Q: What does LDA give for the (010) surface plane of GaAlSb2 in Cm, monoclinic (8.8 Å film)?
A: The conduction band minimum below the vacuum level is 4.0 eV.

Task: estimate the PBE result for Sb substituting for Sn in Si2GeSn in R3m (1 in 7).
Answer: substitution energy 0.4 eV

Task: estimate the PBE result for the (110) surface of rock-salt ZnO in Fm-3m (4.6 Å film).
Answer: WF 5.0 eV
As measured, ZnO (P63mc) has a work function of 4.65 eV.

Task: estimate the SCAN result for the (010) surface plane of anticotunnite rubidium sulfide (10.1 Å film).
Answer: conduction band minimum below the vacuum level 0.9 eV

Task: estimate the PBE result for a neutral Ti interstitial in Ti2CSn MAX phase in P63/mmc (32-atom cell).
Answer: largest displacement magnitude among host-lattice atoms 0.345 Å

Q: What does PBEsol give for rutile-type calcium bromide?
A: The calculated largest energy gap near the Fermi level is 4.351 eV and the calculated HOMO-LUMO gap is 4.351 eV.

Task: estimate the r2SCAN result for SnGeSi2O8 in Pmmm, orthorhombic.
Answer: calculated band gap E_g 3.2 eV

Task: estimate the LDA result for Zr3WTiC5 in R3m (remark: doubtful: it includes the strain energy of another functional's geometry).
Answer: E_form -0.7 eV per atom